Computed values

LDA gives NiMgZn₂ (space group P4/mmm) a density of states within about 0.2 eV of the Fermi level of 0.401 states/eV per atom.
HSE06 predicts that a sheet of CoClI has a magnetic moment of 1.00 μB/atom.
r²SCAN predicts that Sr2ZrTiO6 (space group P4/mmm) has an electron effective mass of 0.68 m_e.
PBE predicts that Nb₂MoVSe₈ (space group Pm) (remark: doubtful) has a calculated band gap of 0.00 eV.